| Formula | Symmetry | System | Functional | Average Ti–O nearest-neighbor distance [Å] | Average Sc–O nearest-neighbor distance [Å] |
|---|---|---|---|---|---|
| GdTi₀.₅Sc₀.₅O₃ | Pnma, No. 62 | random mixed crystal | r2SCAN+U | 2.06 | 2.09 |